Calculated properties

Fe2MnGa (space group P4/mmm) | r²SCAN | ΔE$_{f}$: -0.11 eV per atom
Ti$_{3}$RuGa$_{2}$Ge$_{3}$ (space group P1) | r²SCAN | ΔE$_{f}$: -0.54 eV per atom
NiMn$_{2}$O$_{6}$ (space group Pnnm) | r2SCAN+U | ΔE$_{f}$: -1.40 eV per atom
BaCaSi (space group P$\bar{6}$2m) | r²SCAN | ΔE$_{f}$: -0.48 eV per atom
Zr4C3 (space group P4122) | r²SCAN | ΔE$_{f}$: -0.93 eV per atom
Pb$_{2}$InGaTe$_{5}$ (space group P2$_{1}$/c) | r2SCAN+rVV10 | ΔE$_{f}$: -0.39 eV per atom
Ca2CuIn (space group Cmcm) | r²SCAN | ΔE$_{f}$: -0.32 eV per atom
ScNi$_{4}$Si$_{3}$ (space group Cm) | r²SCAN | ΔE$_{f}$: -0.67 eV per atom